Crystal  Case  Method  Remark  Result
dissociation step Rh(CH2CHCH2)3(ad) → Rh(CH2CHCH2)2(ad) + CH2CHCH2(ad) on Rh(111) precovered with 1.9 × 10¹⁴ CH2CHCH2/cm²  simulation cell of 1.57 nm² in the surface plane  r2SCAN+rVV10//rev-vdW-DF2  the same calculation in rev-vdW-DF2 missed its lab check on clean surfaces' barriers; the barrier may be far too high, as the path may not begin at the reactant's lowest pose; DFT didn't follow the whole path; the slab's lower magnetic state isn't used  E_a from the adsorbed reactant 0.80 eV
transfer of one hydrogen atom from SiH2I2* to the surface, leaving SiHI2*, on Co/Si-terminated CoSi(100) at an initial coverage of 20.5 Co* per nm²  simulation cell of 1.17 nm² in the surface plane  r2SCAN+rVV10//rev-vdW-DF2  the same calculation in rev-vdW-DF2 missed its lab check on clean surfaces' barriers; the energy of spin polarization is rev-vdW-DF2's; an adsorbed state may be short-lived; it may split as it lands; the saddle is mainly another motion than the bond's breaking; the slab's lower magnetic state isn't used; further bonds break past the saddle  E_a from the adsorbed reactant 0.09 eV
reaction Si2H6* → 2 SiH3* on Ni/Si-terminated NiSi(010) (axes b < a < c)  -  r2SCAN+rVV10//rev-vdW-DF2  the same calculation in rev-vdW-DF2 missed its lab check; an adsorbate has partly split  E_a from the adsorbed reactant 0.41 eV
breakdown of CHC already adsorbed on iridium (100) into CH* and adsorbed C  -  RPBE//rev-vdW-DF2  -  E_a from the adsorbed reactant 1.35 eV
CH3C(CH)CH* dissociating to CH3C(C)CH* + H* on Al/Cu-terminated θ-CuAl2(101)  -  optB88-vdW//rev-vdW-DF2  the same calculation in rev-vdW-DF2 missed its lab check; the surface itself rearranges  E_a from the adsorbed reactant 1.34 eV
Pt(acac)2* → Pt(CH3C(O)CHC(CH2)O)(acac)* + H* on Pt(111)  acac: acetylacetonate  r2SCAN+rVV10//rev-vdW-DF2  the same calculation in rev-vdW-DF2 missed its lab check  E_a from the adsorbed reactant 0.59 eV; transition-state energy relative to the gas-phase reactant -2.61 eV
CH3CH2I* → CH3CHI* + H* on Mo(110) precovered with 1.7 C6H6/nm²  simulation cell of 1.75 nm² in the surface plane  optB88-vdW//rev-vdW-DF2  the same calculation in rev-vdW-DF2 missed its lab check on clean surfaces' barriers; only an estimate, as no saddle converged; a reactant or product has no intact minimum; further bonds break past the saddle  E_a from the adsorbed reactant 0.26 eV
isomerization of cyclic CCCCHCH(ads) to CCHCHCC(ads) over Si/Ti-terminated Ti5Si3 (0001)  -  RPBE//rev-vdW-DF2  the program warned about an electronic state  E_a from the adsorbed reactant 1.34 eV
reaction SiH3CH3* → SiH2CH3* + H* on Si-terminated IrSi(011) (axes b < a < c) precovered with 4.4 PF3 per nm²  simulation cell of 1.57 nm² in the surface plane  rev-vdW-DF2  this method missed its lab check on clean surfaces' barriers  E_a from the adsorbed reactant 0.18 eV; reverse activation energy relative to the separately adsorbed products 0.82 eV
Ti(CH3)Cl3(ads) → TiCl3(ads) + CH3(ads) on Al3Ti(110) with Al termination  -  RPBE//rev-vdW-DF2  the program warned about an electronic state  E_a from the adsorbed reactant 0.53 eV; transition-state energy relative to the gas-phase reactant -0.39 eV
reaction SiCl4* → SiCl3* + Cl* on Ru/Si-terminated CsCl-type RuSi(110) with 3.1 PF3 per nm² preadsorbed  simulation cell of 0.97 nm² in the surface plane  optB88-vdW//rev-vdW-DF2  the same calculation in rev-vdW-DF2 missed its lab check on clean surfaces' barriers; DFT didn't follow the whole path  E_a from the adsorbed reactant 1.02 eV; transition-state energy relative to the gas-phase reactant 0.42 eV
elementary step HCHO* ⟶ HCO* + H* on a Ru(0001) surface precovered with 2,4-dimethylpentadienyl (C7H11) at 1.3 nm⁻²  1.59 nm² cell, dmpd: 2,4-dimethylpentadienyl  r2SCAN+rVV10//rev-vdW-DF2  the same calculation in rev-vdW-DF2 missed its lab check on clean surfaces' barriers  E_a from the adsorbed reactant 0.27 eV
reaction AlH(CH3)2* → AlH(CH3)* + CH3* on Al-terminated RuAl(100) precovered with 11.2 CO per nm²  simulation cell of 1.07 nm² in the surface plane  rev-vdW-DF2  this method missed its lab check on clean surfaces' barriers; an adsorbed state may be short-lived; the layer rearranges into a higher form than its reference, and a lower one may exist; the barrier may be too low, as DFT didn't follow the whole path  E_a from the adsorbed reactant 1.96 eV
reaction TiCpCl3* → Ti(cyclo[CCHCHCHCH])Cl3* + H* on Si/Ti-terminated C54-TiSi2(131) (axes a < b < c)  -  rev-vdW-DF2  this method missed its lab check; the barrier may be too low, as DFT didn't follow the whole path; a much lower path may exist; it probably has a faster way to split  E_a from the adsorbed reactant 1.70 eV; transition-state energy relative to the gas-phase reactant -1.13 eV
Al(C2H5)3Cl* → Al(C2H5)3* + Cl* over the clean Al-terminated D023-ZrAl3(110) surface  -  RPBE//rev-vdW-DF2  only an estimate, as no saddle converged; further bonds break past the saddle  E_a from the adsorbed reactant 0.30 eV
SiF4* → SiF3* + F* on Si-terminated ZrSi2(021) (c < a < b)  -  rev-vdW-DF2  this method missed its lab check; DFT didn't follow the whole path  E_a from the adsorbed reactant 0.26 eV; transition-state energy relative to the gas-phase reactant 0.05 eV